DFT results

bare Rh(111) slab, Co atom (bonded to H and 4 C, and to 3 Rh of the surface) of intact adsorbed CoCp2, coverage 1.01 per nm²; r2SCAN ΔSCF on r2SCAN+rVV10 geometries (remark: not checked against measurements; partly dissociated, with a bond stretched by over 18%; includes a rearrangement of the slab; about the mean of a spin-split line; less sure for a transition metal in a compound); initial-state part of the Co 2p3/2 shift (relative to Co bonded to 7 C in gaseous CoCp(CO)2, after adding the adsorbate-free surface's work function): 0.29 eV